Simulation summary

Crystal; Space group; System; Theory; Remark; Result
ordered Hf0.5Zr0.5O2; Pc, no. 7; (Al_Hf + La_Zr) complex, polar orthorhombic, layer-by-layer Hf/Zr ordering on (001), defect charge -2; r²SCAN; such values missed their lab check; "initial-state shift in O 1s core-electron binding energy (ΔCEBE) from its perfect-crystal value, for a single atom 1.1 Å from the defect center -0.80 eV; initial-state shift in O 1s core-electron binding energy (ΔCEBE) from its perfect-crystal value, for a single atom 1.7 Å from the defect center -0.23 eV; initial-state shift in O 1s core-electron binding energy (ΔCEBE) from its perfect-crystal value, for a single atom 2.6 Å from the defect center -0.63 eV; initial-state shift in O 1s core-electron binding energy (ΔCEBE) from its perfect-crystal value, for a single atom 2.8 Å from the defect center -0.46 eV; initial-state shift in O 1s core-electron binding energy (ΔCEBE) from its perfect-crystal value, for a single atom 3.0 Å from the defect center -0.67 eV; initial-state O 1s BE shift vs. pristine bulk (one atom at 3.1 Å from the defect center, lower-valued of 2 distinct environments there) -0.74 eV"
m-hafnia; -; (Ba_Hf + S_O) complex, 0 charge state, on the oxygen site with 3 hafnium neighbors between 2.04 and 2.14 Å; r²SCAN; such values missed their lab check; "initial-state shift in O 1s core-electron binding energy (ΔCEBE) from its perfect-crystal value, for a single atom 2.5 Å from the defect center -0.27 eV; initial-state shift in O 1s core-electron binding energy (ΔCEBE) from its perfect-crystal value, for a single atom 2.6 Å from the defect center -0.58 eV; ΔEB(O 1s) relative to the perfect crystal (initial state, mean of 2 atoms 2.8 Å from the defect centre) -0.53 eV; initial-state shift in O 1s core-electron binding energy (ΔCEBE) from its perfect-crystal value, for a single atom 2.9 Å from the defect center 2.37 eV; initial-state shift in O 1s core-electron binding energy (ΔCEBE) from its perfect-crystal value, for a single atom 3.1 Å from the defect center 0.21 eV; initial-state O 1s BE shift vs. pristine bulk (one atom at 3.2 Å from the defect center, lower-valued of 2 distinct environments there) 0.05 eV"
alpha-aluminum oxide; R-3c, no. 167; (Ca_Al + H_i) complex, charge state 0; r²SCAN; such values missed their lab check; "initial-state shift in O 1s core-electron binding energy (ΔCEBE) from its perfect-crystal value, for a single atom 0.9 Å from the defect center 1.75 eV; initial-state shift in O 1s core-electron binding energy (ΔCEBE) from its perfect-crystal value, for a single atom 2.0 Å from the defect center -0.46 eV; initial-state shift in O 1s core-electron binding energy (ΔCEBE) from its perfect-crystal value, for a single atom 2.3 Å from the defect center -0.70 eV; initial-state shift in O 1s core-electron binding energy (ΔCEBE) from its perfect-crystal value, for a single atom 2.4 Å from the defect center -0.41 eV; initial-state shift in O 1s core-electron binding energy (ΔCEBE) from its perfect-crystal value, for a single atom 2.6 Å from the defect center 0.09 eV; initial-state shift in O 1s core-electron binding energy (ΔCEBE) from its perfect-crystal value, for a single atom 2.7 Å from the defect center 0.26 eV"
monoclinic zirconium dioxide; -; (Sc_Zr + Si_Zr) complex, charge state -1; r²SCAN; such values missed their lab check; "initial-state shift in O 1s core-electron binding energy (ΔCEBE) from its perfect-crystal value, for a single atom 5.2 Å from the defect center -0.34 eV; initial-state shift in O 1s core-electron binding energy (ΔCEBE) from its perfect-crystal value, for a single atom 6.2 Å from the defect center -0.34 eV"
hafnon (hafnium silicate); -; (N_O + V_O) complex, charge state +3; r²SCAN; such values missed their lab check; "initial-state shift in O 1s core-electron binding energy (ΔCEBE) from its perfect-crystal value, for a single atom 3.1 Å from the defect center 1.33 eV; initial-state shift in O 1s core-electron binding energy (ΔCEBE) from its perfect-crystal value, for a single atom 3.2 Å from the defect center 0.90 eV; initial-state shift in O 1s core-electron binding energy (ΔCEBE) from its perfect-crystal value, for a single atom 3.3 Å from the defect center 1.11 eV; initial-state Si 2p BE shift vs. pristine bulk (one atom at 3.5 Å from the defect center, lower-valued of 2 distinct environments there) 1.16 eV; initial-state Si 2p core-level binding energy shift relative to the pristine crystal for an atom 3.5 Å from the defect center (higher value of 2 inequivalent site types at that distance) 1.31 eV; ΔEB(O 1s) relative to the perfect crystal (initial state, mean of 2 atoms 3.7 Å from the defect centre) 0.58 eV"
β-gallium(III) oxide; C2/m, no. 12; (Be_Ga + Hf_Ga) complex, charge state 0, at two Ga sites coordinated by 6 O at 1.94–2.08 Å and 4 O at 1.84–1.87 Å, respectively; r²SCAN; such values missed their lab check; "initial-state shift in O 1s core-electron binding energy (ΔCEBE) from its perfect-crystal value, for a single atom 0.9 Å from the defect center -0.29 eV; initial-state shift in O 1s core-electron binding energy (ΔCEBE) from its perfect-crystal value, for a single atom 1.9 Å from the defect center -0.43 eV; initial-state shift in O 1s core-electron binding energy (ΔCEBE) from its perfect-crystal value, for a single atom 2.4 Å from the defect center 0.29 eV; initial-state shift in O 1s core-electron binding energy (ΔCEBE) from its perfect-crystal value, for a single atom 2.5 Å from the defect center 0.26 eV; initial-state shift in O 1s core-electron binding energy (ΔCEBE) from its perfect-crystal value, for a single atom 2.8 Å from the defect center -0.67 eV; initial-state shift in O 1s core-electron binding energy (ΔCEBE) from its perfect-crystal value, for a single atom 2.9 Å from the defect center -0.66 eV"
C-type yttria; -; (F_O + Zr_Y) complex, 0 charge state, on the yttrium site with 6 oxygen neighbors between 2.25 and 2.33 Å; r²SCAN; such values missed their lab check; "initial-state shift in O 1s core-electron binding energy (ΔCEBE) from its perfect-crystal value, for a single atom 3.5 Å from the defect center 0.11 eV; ΔEB(O 1s) relative to the perfect crystal (initial state, mean of 2 atoms 3.7 Å from the defect centre) 0.14 eV; initial-state shift in O 1s core-electron binding energy (ΔCEBE) from its perfect-crystal value, for a single atom 4.5 Å from the defect center 0.07 eV; initial-state shift in O 1s core-electron binding energy (ΔCEBE) from its perfect-crystal value, for a single atom 4.7 Å from the defect center 0.03 eV; initial-state shift in O 1s core-electron binding energy (ΔCEBE) from its perfect-crystal value, for a single atom 4.9 Å from the defect center 0.20 eV; initial-state shift in O 1s core-electron binding energy (ΔCEBE) from its perfect-crystal value, for a single atom 5.5 Å from the defect center -0.21 eV"